1. gaseous Mo(C6H6)(CO), name: (benzene)(carbonyl)molybdenum: binary-encounter-Bethe (BEB) theory on Hartree-Fock orbitals with an ωB97M-V threshold (remark: not checked against measurements) total electron-impact ionization cross section at 8 eV 0.880 Å², total electron-impact ionization cross section at 10 eV 2.44 Å²
2. gaseous HfClBr2, name: dibromochlorohafnium: binary-encounter-Bethe (BEB) theory on G0W0 levels//ωB97X-D3(BJ) (remark: not checked against measurements) total electron-impact ionization cross section at 8 eV 0.00951 Å², total electron-impact ionization cross section at 10 eV 0.271 Å², total electron-impact ionization cross section at 12 eV 0.770 Å², total electron-impact ionization cross section at 15 eV 3.59 Å², total electron-impact ionization cross section at 20 eV 7.85 Å², total electron-impact ionization cross section at 30 eV 12.8 Å²